r2SCAN meta-GGA gives a neutral Hf vacancy (next to 6 N) in CrHfCN (P3m1) (48-atom cell, from the pure elements) (remark: doubtful) a formation energy of 6.3 eV.
AM05 predicts that a neutral H monovacancy (V(H)) (site 2 of 2) in tetragonal strontium nickel hydride Sr₂NiH₅ (I4mm) (32-atom supercell, referenced to the pure elements) (remark: doubtful: it includes the strain energy of another functional's geometry) has a formation energy of 0.6 eV.
PET-OMat-S (machine-learned potential) gives a neutral Pt monovacancy (V(Pt)) (site 2 of 5) in tetragonal RuPt₁₄Pd intermetallic (P4/mmm) (32-atom supercell, referenced to the pure elements) a formation energy of 0.9 eV.
DFT-LDA gives neutral Sc on the Y site (Sc(Y)) (site 3 of 3) in rhombohedral yttrium scandium aluminum nitride Y₆ScAlN₈ (R-3m) (48-atom supercell, referenced to the pure elements) (remark: doubtful: it includes the strain energy of another functional's geometry) a formation energy of -0.1 eV.
PET-OMat-S+D3(BJ) (machine-learned potential) gives a neutral interstitial B atom (Bᵢ) in trigonal SSb₃Te₂ (P-3m1) (48-atom supercell, referenced to the pure elements) a formation energy of 1.8 eV.
MACE-MPA-0 (machine-learned potential) predicts that a neutral Co vacancy (next to 6 Co and 6 Ni) in Co2PtNi3 (C2/m) (36-atom cell, from the pure elements) has a formation energy of 1.4 eV.
MACE-MPA-0+D3(BJ) (machine-learned potential) gives a neutral Cd monovacancy (V(Cd)) in rhombohedral magnesium cadmium zinc oxide MgCdZn₂O₄ (R3m) (32-atom supercell, referenced to the pure elements) a formation energy of 3.8 eV.
MACE-MPA-0 (machine-learned potential) gives a neutral La-on-Pd antisite in LaPdZnGe2 (I-4m2) (25-atom cell, from the pure elements) a formation energy of 2.4 eV.
r2SCAN meta-GGA predicts that a neutral As vacancy (4-fold site) in Ca3Cu2Mn2As4 (P-3m1) (33-atom cell, from the pure elements) has a formation energy of 4.0 eV.
r2SCAN meta-GGA gives neutral Mg on the La site (Mg(La)) (next to 12 La) in cubic MgLa₇ intermetallic (Fm-3m) (magnesium-rich, 32 atoms/cell) a formation energy of -0.1 eV.
r2SCAN+rVV10 predicts that a neutral S vacancy (site 1 of 2) in Sc4AsS3 (I4/mmm) (32-atom cell, from the pure elements) has a formation energy of 4.7 eV.
GGA-PBEsol predicts that neutral In on the Sb site (In(Sb)) (site 3 of 3) in monoclinic indium aluminum antimonide In₃Al₂Sb₅ (Cm) (30-atom supercell, referenced to the pure elements) has a formation energy of 1.7 eV.
GGA-PBEsol gives a neutral La vacancy in LaNi4Zn2 (I4/mmm) (28-atom cell, from the pure elements) a formation energy of 3.9 eV.
HSE06 hybrid DFT predicts that neutral Co on the Al site (Co(Al)) (next to 2 Al, 5 Co and 3 Cu) in monoclinic Co₂Cu₂Al₃ intermetallic (Cm) (35-atom supercell, referenced to the pure elements) (remark: doubtful: it includes the strain energy of another functional's geometry) has a formation energy of 0.0 eV.
GGA-PBEsol gives neutral Ir on the Y site (Ir(Y)) in rhombohedral Y₂Ir₃Zn intermetallic (R-3m) (24-atom supercell, referenced to the pure elements) a formation energy of 2.7 eV.
GGA-PBEsol predicts that neutral Mg on the Pd site (Mg(Pd)) (site 1 of 4) in tetragonal MgPd₉Cu₂ intermetallic (P4/mmm) (48-atom supercell, referenced to the pure elements) has a formation energy of -0.7 eV.
SG4 gives a neutral C interstitial in HfVAl2 (P4/mmm) (32-atom cell, from the pure elements) a formation energy of -0.2 eV.
PET-OMat-S (machine-learned potential) predicts that a neutral W vacancy (next to 5 S and 1 Se) in W2V2S7Se (Cm) (24-atom cell, from the pure elements) (remark: doubtful: it includes the strain energy of another functional's geometry) has a formation energy of 5.9 eV.
PET-OMAD-S (machine-learned potential) gives a neutral Nb monovacancy (V(Nb)) (next to 5 Ge and 5 Pt) in monoclinic niobium platinum germanide NbPtGe (P2₁/m) (36-atom supercell, referenced to the pure elements) a formation energy of 0.6 eV.
GGA-PBEsol predicts that a neutral K vacancy in KTlCl2 (R-3m) (28-atom cell, from the pure elements) has a formation energy of 4.3 eV.
r2SCAN+SOC predicts that a neutral Ir monovacancy (V(Ir)) (4-fold site) in tetragonal Ca₂RhIr₃Sn₄ intermetallic (P-4m2) (30-atom supercell, referenced to the pure elements) (remark: doubtful: it includes the strain energy of another functional's geometry) has a formation energy of 0.7 eV.
MACE-MPA-0 (machine-learned potential) gives a neutral Hf vacancy in Hf2TaNbC4 (R-3m) (32-atom cell, from the pure elements) a formation energy of 6.3 eV.
PET-OMat-S (machine-learned potential) gives a neutral N monovacancy (V(N)) (site 3 of 8) in monoclinic indium gallium nitride In₃GaN₄ (Cm) (32-atom supercell, referenced to the pure elements) a formation energy of 1.2 eV.
r2SCAN+SOC gives a neutral Pt monovacancy (V(Pt)) in trigonal PtNiAgAl₃ intermetallic (P3m1) (24-atom supercell, referenced to the pure elements) (remark: doubtful: it includes the strain energy of another functional's geometry) a formation energy of 1.2 eV.